Simulation summary

| Formula | Case | Functional | Remark | Result |
|---|---|---|---|---|
| decomposition of *RhCl(PF₃)₂ to *RhCl(PF₃) and *PF₃ on NH-modified Rh(111) (NH coverage 3.8 nm⁻²) | A = 1.57 nm² | rev-vdW-DF2 | - | Rh-P separation at the saddle point for the dissociating bond 2.67 Å; imaginary frequency of the transition state (magnitude, rigid slab) 69 cm-1; q_ads(TS), net Bader charge -0.50 e; ZPVE correction to the forward barrier height -0.02 eV |
| the reaction Rh(PF3)4* → Rh(PF3)3* + PF3* on Al/Rh-terminated RhAl(110) | - | rev-vdW-DF2 | the saddle has no imaginary mode on a rigid slab | Rh-P separation at the saddle point for the dissociating bond 3.00 Å; q_ads(TS), net Bader charge -0.73 e; ZPVE correction to the forward barrier height 0.02 eV |
| RhH(PF₃)₂ dissociation into RhH(PF₃) and PF₃ on the Si-terminated (011) surface of MnP-type RhSi (lattice axes b < a < c) | - | rev-vdW-DF2 | - | Rh-P separation at the saddle point for the dissociating bond 2.48 Å; imaginary frequency of the transition state (magnitude, rigid slab) 96 cm-1; q_ads(TS), net Bader charge -0.97 e; ZPVE correction to the forward barrier height -0.05 eV |